First-principles data

| formula | case | theory | remark | result |
|---|---|---|---|---|
| silanol-terminated SiO2 (α-cristobalite, (101) face) with 4.9 single ≡Si–OH sites per nm² | surface O atom (bonded to H and Si, and to Ga of the adsorbate; donating an H bond to O; 0.3 Å below the adsorbate-free surface's top heavy atom) beside intact adsorbed GaMe2Cl, adsorption density 0.61 nm⁻² | r²SCAN+rVV10 | - | O-H bond distance 0.98 Å; O-Si bond distance 1.66 Å; substrate–adsorbate bond distance d(O–Ga) 2.13 Å; H···O hydrogen-bond length (as donor) 2.08 Å |
| hydroxylated monoclinic HfO2(-111), with 2.3 terminal OH and 2.3 bridging OH per nm² | surface O atom (bonded to H and Hf, and to Ta of the adsorbate; donating an H bond to O; 0.3 Å above the adsorbate-free surface's top heavy atom) beside intact adsorbed TaF5, coverage 0.76 per nm² | r²SCAN+rVV10 | partly dissociated, with a bond stretched by over 18%; a bond of the surface opens | O-H bond distance 0.99 Å; O-Hf bond distance 2.21 Å; substrate–adsorbate bond distance d(O–Ta) 2.01 Å; H···O hydrogen-bond length (as donor) 1.77 Å |